First-principles data

alpha-Ti (space group P63/mmc), at 300 K / r2SCAN (remark: metallic, and in good metals electrons carry most of the heat; the lattice part leaves out scattering by electrons, so may be too high) / Wiedemann–Franz estimate of κ_e at T = 300 K: 16 W m⁻¹ K⁻¹ / a-axis phonon thermal conductivity κ_ph: 15 W m⁻¹ K⁻¹ / b-direction phonon thermal conductivity k_ph: 15 W m⁻¹ K⁻¹ / κ_ph ∥ c: 17 W m⁻¹ K⁻¹ [measured: thermal conductivity 22 W/(m K) (α (hcp), 300 K), thermal conductivity 21.9 W/(m K) (α (hcp), 300 K)]